Simulation summary

[r²SCAN+rVV10] BaHgSn2Br8 in P-1, no. 2: formation energy relative to the convex hull = 79 meV per atom, atomisation energy per atom = 2.93 eV/atom, crystal density = 4.68 g cm⁻³, DFT+SOC formation energy = -1.104 eV/atom